We ran harmonic transition-state theory on RPBE//rev-vdW-DF2 on the reaction RuCp2* → Ru(cyclo[CCHCHCHCH])(Cp)* + H* on Ru(10-15) precovered with 8.9 O per nm² (slab area 1.69 × 10⁻¹⁴ cm² per cell) (remark: the layer rearranges into a higher form than its reference, and a lower one may exist; an adsorbate's ring lies on the surface, and has nearly left its metal; the layer has a lower arrangement that the search missed; the search may have missed a lower arrangement of the layer; may be too fast, as any rise to the separated fragments isn't counted; the reactant is unbound in this method, so this means little) and found that its log10(k_1/s⁻¹), forward step, T = 200 °C is 5.7, its log10(k_1/s⁻¹), forward step, T = 300 °C is 7.2 and its log10(k_1/s⁻¹), forward step, T = 400 °C is 8.3. We ran harmonic transition-state theory on rev-vdW-DF2 on the reaction CH2C(O)CHC(CH2)O* + O* → CH2C(O)CHC(CH)O* + OH* on Pt(111) (remark: this method missed its lab check on barriers) and found that its log10 of the forward rate constant in site⁻¹ s⁻¹ at 200 °C and unit coverages is -2.6, its log10 of the forward rate constant in site⁻¹ s⁻¹ at 300 °C and unit coverages is 0.1, its log10 of the forward rate constant in site⁻¹ s⁻¹ at 400 °C and unit coverages is 2.1 and its log10(k_rev/s⁻¹) at 300 °C, per site at unit coverages is 0.8.